| compound | symmetry | system | functional | remark | axial component b of the ¹⁰⁷Ag hyperfine tensor (A_∥ = A_iso + 2b) [MHz] |
|---|---|---|---|---|---|
| monoclinic hafnium dioxide | P2₁/c, no. 14 | silver at an interstitial site (Agᵢ), charge +2, spin 1/2, about Ci symmetry, nucleus: Ag with 4 O at 2.07 Å and 2 Hf at 2.59 Å, part of the defect and with the most spin | HSE06 | transition-metal guests' couplings missed their lab check; the orbital term is left out, and may be large | 29.8 |